Simulation summary

At the PBEsol level, Hf3Fe8Ga intermetallic [Cm, no. 8] shows a density of electronic states g(E) within roughly 0.4 eV on either side of the Fermi level of 0.853 states/eV per atom, a near-EF spin polarization of -2.38 % and a largest local magnetic moment (spin contribution) of 1.764 Bohr magnetons.
According to r2SCAN, the Co_Fe defect (site 1 of 3) in Fe6Pt3PdNi2 intermetallic [P4/mmm, no. 123] (16.7% Co-doped) has a density of electronic states g(E) within roughly 0.4 eV on either side of the Fermi level of 0.719 states/eV per atom, a near-EF spin polarization of -60.59 %, a total magnetization of the cell of 19.92 Bohr magnetons and a largest local magnetic moment (spin contribution) of 3.128 Bohr magnetons.
According to r2SCAN, La2PdNi3As4 [P-4m2] has a density of electronic states g(E) within roughly 0.4 eV on either side of the Fermi level of 0.467 states/eV per atom.
At the mBEEF level, the Zr_Ti defect in L12 Rh3Ti (25% Zr-doped) shows a density of electronic states g(E) within roughly 0.4 eV on either side of the Fermi level of 0.805 states/eV per atom.
At the HSE06 level, the Pd_Pt defect in RhPt3 intermetallic [Pm-3m, no. 221] (8.33% Pd-doped) shows a density of electronic states g(E) within roughly 0.4 eV on either side of the Fermi level of 1.226 states/eV per atom.
According to HSE12, TaZn2 intermetallic [P6_3/mmc, no. 194] has a density of electronic states g(E) within roughly 0.4 eV on either side of the Fermi level of 0.347 states/eV per atom.
At the PBEsol level, the v_Cu⁰ defect in Y5AgCu2 intermetallic [I4/mcm, no. 140] (32-site supercell) shows a density of electronic states g(E) within roughly 0.4 eV on either side of the Fermi level of 1.222 states/eV per atom.
At the HISS level, the Pb_As defect in ordered LaIr2As0.5P1.5 [P-4m2, no. 115] (1/4 substitution) shows a density of electronic states g(E) within roughly 0.4 eV on either side of the Fermi level of 0.291 states/eV per atom.
According to rVV10, 4Hb-TaS2 [P63/mmc] has a density of electronic states g(E) within roughly 0.4 eV on either side of the Fermi level of 0.548 states/eV per atom.
According to MGGAC, the v_Ni⁰ defect in scandium cobalt nickel carbide ScCo2NiC [P4/mmm, no. 123] (30-site supercell) has a density of electronic states g(E) within roughly 0.4 eV on either side of the Fermi level of 0.566 states/eV per atom.
According to MVS, Ru3Hf3Ge2Si [P-62m, no. 189] has a density of electronic states g(E) within roughly 0.4 eV on either side of the Fermi level of 0.390 states/eV per atom.
According to optB88-vdW, Sn substituting for Mg (next to 4 Mg and 12 Zn) in Mg3TiZn8 [P3m1] (1 in 9) has a density of electronic states g(E) within roughly 0.4 eV on either side of the Fermi level of 0.528 states/eV per atom.
At the HSE06 level, the v_Y⁰ defect (site 3 of 3) in Y5PdCu4 intermetallic [P4/mmm, no. 123] (40-site supercell) shows a density of electronic states g(E) within roughly 0.4 eV on either side of the Fermi level of 0.552 states/eV per atom.
According to HSE06+D3(BJ), Nb substituting for Hf (next to 6 Te) in Hf2ZrSeTe5 [P3m1] (1 in 8) has a density of electronic states g(E) within roughly 0.4 eV on either side of the Fermi level of 0.200 states/eV per atom.
According to AM05, AlHf4C2Se [P-6m2, no. 187] has a density of electronic states g(E) within roughly 0.4 eV on either side of the Fermi level of 0.249 states/eV per atom.
According to r2SCAN+SOC, the vanadium niobium tantalum carbide VNb2TaC4 [R-3m, no. 166] has a density of electronic states g(E) within roughly 0.4 eV on either side of the Fermi level of 0.404 states/eV per atom.